DFT results

Sn2Ca4S3O5 (space group Pm, No. 6) by r²SCAN (remark: doubtful) => directionally averaged hole effective mass (harmonic mean) 0.865 mₑ
AgPd2Ca2 (space group Immm, No. 71) by r²SCAN => formation energy per atom -0.6 eV/atom